NaS2 (I-42d), (112) surface by r2SCAN => E_surf 0.28 J m⁻²
PrGeH (Cmcm) by r2SCAN (remark: 4f moments left out) => net magnetization 0.00 Bohr magnetons per atom
Sc2InAl (Fm-3m), (100) slab by r2SCAN => E_surf 1.42 J m⁻²
In3SbSe2 (I4/mmm) by Eliashberg theory (on r²SCAN's linear response, with PBEsol's spin-orbit correction) => r2SCAN superconducting coherence length in the clean limit, including any spin-orbit correction 221 nm, electron–phonon coupling constant times mean square phonon energy (r2SCAN, including any spin–orbit correction) 88 meV², logarithmic average phonon frequency ω_log in r2SCAN, including any spin-orbit correction 9.5 meV
BaO3 (Aea2) by HSE06 => calculated band gap 4.45 eV
Zr5Re (C2/m) by r2SCAN => ρ 8.26 g/cm3, energy relative to the most stable decomposition products 36 meV atom⁻¹, total density of states (TDOS) at E_F 1.20 per eV per atom
Zr3AlC4 (Pm-3m) by r2SCAN => spread of the SC gap Δ(k) over the FS (r2SCAN, incl. any SOC correction) 56 %, intrinsic London penetration depth from r²SCAN, with any correction for spin-orbit coupling 54 nm, r2SCAN superconducting coherence length in the clean limit, including any spin-orbit correction 155 nm, electron–phonon coupling constant times mean square phonon energy (r2SCAN, including any spin–orbit correction) 801 meV², logarithmic average phonon frequency ω_log in r2SCAN, including any spin-orbit correction 28.4 meV, thermodynamic critical field H_c at 0 K 31 mT
Mg3Rh4Sb (R-3m) by r²SCAN, from the Fermi surface => average unscreened plasma frequency 4.01 eV
Ti2CN (R-3m) by optB86b-vdW => net magnetization 0.00 Bohr magnetons per atom
Sr6HfO8 (Fm-3m) by HSE06 => calculated E_g (direct) 5.12 eV, calculated band gap with SOC 5.08 eV
Sc2HfSe4 (Cmmm) by the Boltzmann equation for a metal (on r²SCAN's electron-phonon coupling, with PBEsol's spin-orbit correction) => r2SCAN electron mean free path at room temperature, including any spin-orbit correction 2.9 nm, phonon-limited electrical resistivity at room temperature 64.84 μΩ-cm, r2SCAN square-wire resistivity ρ (w = 8 nm, T = 300 K, any SOC correction included) 61.1 μΩ-cm, electron Drude lifetime τ_D at room temperature from r2SCAN, with spin–orbit correction if any 4.9 fs, resistivity along the most resistive direction divided by that along the least resistive (r²SCAN, any spin-orbit correction included) 1.72, r2SCAN electron-phonon resistivity at room temperature in the lowest-resistivity direction, including any SOC correction 47.26 μΩ-cm
Sr2Mn2O5 (Pbam) by r²SCAN+U => mean free path at which the normalized cumulative κ_ph reaches 0.5 at room temperature in r²SCAN+U BTE calculations 20.1 nm, four-phonon scattering fraction for heat-carrying modes at room temperature from the Boltzmann transport equation with r2SCAN+U 7.8 %